Crystal	Space group	experiment	Functional	Remark	Result
monoclinic hafnium molybdate	C2/c	-	r2SCAN meta-GGA	-	highest phonon frequency 1030 cm-1; mean phonon frequency 403 cm-1; Debye temperature of the mean phonon frequency 774 K; widest phonon gap 47 cm-1; zero point energy 75.0 meV/atom; isochoric specific heat at 298 K 0.398 J/(g K)
cubic perovskite potassium zinc fluoride	-	Debye temperature 437.3 K (cubic perovskite, 295 K, from elastic constants, from Hill-average sound velocities, ultrasonic pulse)	r2SCAN meta-GGA	-	highest phonon frequency 535 cm-1; highest longitudinal phonon frequency at gamma 497 cm-1; mean phonon frequency 215 cm-1; Debye temperature of the mean phonon frequency 412 K; widest phonon gap 27 cm-1; zero point energy 40.0 meV/atom
Na2Ti2As2O	I4/mmm	-	r2SCAN meta-GGA	may be too low, without LO-TO splitting	highest phonon frequency 574 cm-1
NiAs-type magnesium telluride	P6_3/mmc	-	r²SCAN+rVV10	-	highest phonon frequency 311 cm-1; mean phonon frequency 140 cm-1; Debye temperature of the mean phonon frequency 269 K; widest phonon gap 19 cm-1; zero point energy 26.1 meV/atom; isochoric specific heat at 298 K 0.314 J/(g K)